DFT results

Ga2Al3AsSb4 (#1), P incorporated on the Sb sublattice (site 2 of 4), 1-in-12 replacement | DFT (r2SCAN) | calculated widest gap near the Fermi level 0.824 eV | calculated gap between filled and empty levels 0.824 eV
Au3Ag2In (#187) | DFT (PBEsol) | density of states within about 0.2 eV of the Fermi level 0.272 states/eV per atom
CsAuS (#63), (100) surface plane, t_film = 10.4 Å | DFT (r2SCAN) | mean distance to the nearest neighbour 2.716 Å | distance between the film's outermost nuclei 7.009 Å | shortest distance between two atoms 2.318 Å
Ca5InGa2 (#140), Zn incorporated on the Ga sublattice, 12.5% Zn substitution | hybrid DFT (HSE06) | density of states within about 0.4 eV of the Fermi level 0.561 states/eV per atom
NiAgZn4 (#12), (100) surface plane, t_film = 4.3 Å | DFT (r2SCAN) | work function 3.77 eV
Li2CaAg2P2 (#166) | r2SCAN+SOC (remark: doubtful: it includes the strain energy of another functional's geometry) | formation energy -0.70 eV per atom
Hf4ZrC2N3 (#107), neutral C-on-N antisite (site 3 of 3), 50 atoms per supercell, pure elements as reference | PET-OMat-S (machine-learned potential) | formation energy 1.39 eV
Ca5Pd2Ge (#69), neutral Ca vacancy (site 1 of 3), 32 atoms per supercell, pure elements as reference | hybrid DFT (HSE06) (remark: doubtful: it includes the strain energy of another functional's geometry) | formation energy 0.98 eV
Ir2Co5 (R-3m), (11-20) surface, 6.5 Å film | DFT (r2SCAN) | net magnetic moment 1.53 μB per atom
Sr4IrO6 (#167), Br incorporated on the O sublattice, 1-in-24 replacement | DFT (PBEsol) | net spin moment of the cell 3 μB | largest spin moment on one atom 0.472 μB
Ni2AuGa, (100) slab, around 9 Å in thickness, indices relative to the ordered structure's axes, outermost Ni exchanged for Pt | optB88-vdW | density of states within about 0.2 eV of the Fermi level 0.487 states/eV per atom
ZrCoSi (#129), (100) surface plane, t_film = 5.6 Å | hybrid DFT (HSE06) | density of states within about 0.2 eV of the Fermi level 0.429 states/eV per atom